Calculated properties

- (010)-oriented ordered Sn0.25Si0.75 surface in Fmm2, H-terminated 19.2 Å slab: PBEsol electron affinity 3.96 eV
- (110)-oriented rock-salt HfC surface, 11.3 Å slab: PBE (remark: doubtful) density of states at the Fermi level 0.313 states/eV per atom
- Sn3ZnO4 in Pmm2: HSEsol calculated widest gap near the Fermi level 1.046 eV, calculated gap between filled and empty levels 1.046 eV
- GaInAsSb in P3m1, (11-20) surface, 6.5 Å film: PBEsol surface energy 0.51 J/m2
- SnBaF4 in P4/nmm: HSE06@PBE calculated band gap 4.47 eV
- Ti2WMoSi4 in Pmm2: AM05 density of states within about 0.4 eV of the Fermi level 0.442 states/eV per atom
- ordered Na0.5K0.5Cl in P4/mmm, V_Cl[0] (next to 4 K and 2 Na), pure-element reservoirs, 32-atom supercell: PBE formation energy 4.30 eV
- 1T-FeCl2, isolated sheet, layer count 1: LDA work function 5.68 eV
- (010)-oriented InI surface in Cmcm, 6.2 Å slab: PBE0@PBE ionization energy 5.31 eV
- (010)-oriented orthorhombic NiTiSi surface in Pnma, 5.5 Å slab: PW91 density of states within about 0.2 eV of the Fermi level 1.225 states/eV per atom
- (010)-oriented WGeSi surface in Cmcm, 12.1 Å slab: PW91 (remark: doubtful) work function 4.22 eV
- villiaumite (NaF), (001)-oriented surface, 9.3 Å slab: LDA (remark: doubtful: it includes the strain energy of another functional's geometry) surface energy 0.42 J/m2
- pyrite-type OsS2: r2SCAN lattice constant a 5.639 Å; vs experiment: a = 5.62 Å (erlichmanite, approximate value)
- Ta2LiNaO6 in R3: PBE calculated band gap 4.66 eV
- Ta4CP3 in Pm-3m: LDA density 12.00 g/cm³, mean distance to the nearest neighbour 2.429 Å, lattice constant a 4.859 Å, mean distance from C to its 6 nearest neighbours 2.429 Å, mean distance from P to its 6 nearest neighbours 2.429 Å
- SnZr4Hf3 in Pmm2, Hf_Zr[0] (next to 5 Hf, 1 Sn and 6 Zr), periodic cell with 32 atoms: PBE density of states within about 0.4 eV of the Fermi level 1.036 states/eV per atom
- (10-10)-oriented Al6C3SeS2 surface in P31m, 15.5 Å slab: HSEsol electron affinity 2.96 eV
- NiPdGeSi in P2_1/m: PBEsol formation energy -0.51 eV/atom
- Sn2SSe in Pmn21, (100) surface, 6.2 Å film: LDA (remark: doubtful: it includes the strain energy of another functional's geometry) surface energy 0.54 J/m2
- KTaO3 in Pm-3m, neutral Ta vacancy, 35-atom cell: PBEsol mean outward shift of the defect site's first shell of neighbours 0.126 Å, largest shift of a host atom 0.179 Å
- AlBP2, isolated sheet: HSE06 ionization energy 5.65 eV
- SiC in Imm2, Al substituting for Si, under -3% of biaxial strain in the (110) plane, 1 in 16: PBE (remark: doubtful: it includes the strain energy of another functional's geometry) substitution energy 1.81 eV
- MoWTaAs3 in Pm: PBE density of states within about 0.4 eV of the Fermi level 0.486 states/eV per atom
- (110)-oriented cubic BAs surface in F-43m, 15.3 Å slab: RPBE ionization energy 5.01 eV
- BiSb3Te6, Cl substituting for Te (site 2 of 6) in a sheet, 1 in 12: RPBE (remark: doubtful) work function 4.07 eV
- TaScO4 in Cmmm: PBE0 calculated band gap 4.97 eV
- Zr2SSe2Te in Pm, isolated sheet, layer count 1: PBE+D3(BJ) cleavage energy 0.43 J/m2
- VTa2NbC4 in Pmm2: r2SCAN lattice constant a 3.125 Å, lattice constant b 4.404 Å, lattice constant c 6.232 Å
- Cd4SSe2Te in Pm, Te_Se[0] (site 2 of 2), -1% biaxial epitaxial strain on (001) (ordered-phase indexing), 32-atom simulation cell: HSE06@PBE calculated widest gap near the Fermi level 1.016 eV, calculated gap between filled and empty levels 1.016 eV
- GaB6As in C2, V_B[0] (site 12 of 12), periodic cell with 32 atoms: r2SCAN+rVV10 density of states within about 0.4 eV of the Fermi level 0.094 states/eV per atom
- Ga3InCd2S8 in C2: LDA (remark: doubtful: it includes the strain energy of another functional's geometry) formation energy -0.70 eV/atom
- (010)-oriented Al5PAs3Sb surface in Imm2, 4.1 Å slab: HSE06 calculated band gap 2.07 eV